Calculated properties

r²SCAN+rVV10 predicts that CsYb2Br5 (cesium ytterbium bromide) in I4/mcm, No. 140 (gap: own, wavelength: 589, thickness: 500) has a refractive-index anisotropy at 589 nm of 0.069.